PBEsol on HSE06 geometries gives silicon-site iridium ($\mathrm{Ir_{Si}}$) in 4H-SiC (4H polytype, charge -2, spin 3/2, on the hexagonal site of Si, about C3v symmetry, nucleus: Ir with 4 C at 2.06 to 2.08 Å, part of the defect and with the most spin) (remark: transition-metal guests' couplings missed their lab check; the orbital term is left out, and may be large; the isotropic part lacks core polarization) an axial ¹⁹³Ir hyperfine coupling b (A∥ = a + 2b) of -0.50 MHz.

DD-PBE0 on HSE06 geometries predicts that hafnium-site iridium ($\mathrm{Ir_{Hf}}$) in monoclinic HfO$_{2}$ (charge -2, spin 1/2, about C1 symmetry, nucleus: Ir with 4 O at 1.93 to 2.08 Å and 1 Hf at 2.85 Å, part of the defect and with the most spin) (remark: transition-metal guests' couplings missed their lab check; this charge is never the stable one; the orbital term is left out, and may be large; the isotropic part lacks core polarization) has an axial ¹⁹³Ir hyperfine coupling b (A∥ = a + 2b) of -22.7 MHz.